compound & system & functional & remark & E$_{TS}$ relative to the separated reactants [eV] & transition-state energy relative to the adsorbed state [eV] & change in transition-state energy due to the inhibitor (inhibited − uninhibited, most favorable site on each) [eV] \\
\hline
amorphous SiO$_2$ with a methylated surface, used as a model of SiOCH, having 2.8 Si-CH$_3$ and 1.4 OH per square nanometer & reaction O-H* + Ru(acac)2(CO)2 → O-Ru(acac)(CO)2* + Hacac (Ru(acac)2(CO)2 = bis(acetylacetonato)dicarbonylruthenium) at a full inhibitor layer of bis(dimethylamino)dimethylsilane (bound by SiMe2(NMe2)2 + H* → SiC4H12N* + C2H7N; 0.7 per nm²), simulation cell cross-section 1.45 nm² & optB88-vdW//r²SCAN+rVV10 & not checked against measurements; from a constrained structure, not a true saddle; one patch of a glass that a learned potential made; the slab may have a lower form & 0.25 & 1.36 & 0.28 \\